First-principles data

Q: What does r2SCAN+U give for WSrF6 (P-1, no. 2)?
A: The magnetic moment is 0.0 μB per atom.

Task: estimate the r2SCAN meta-GGA result for AgPt2F11 (I4/mcm).
Answer: magnetic moment 0.1 μB per atom